Simulation summary

Formula  Space group  System  Functional  Result
MgGa$_{2}$S$_{2}$Se$_{2}$  C2  -  PET-OMat-S (machine-learned potential)  E$_{f}$ -0.84 eV atom⁻¹
kesterite CZTSe  -  (001)-plane biaxial strain: -2.25%  SevenNet-0 (machine-learned potential)  energy relative to the unstrained structure 3.662 meV/atom; average in-plane normal stress (+ tensile, − compressive) -1.107 GPa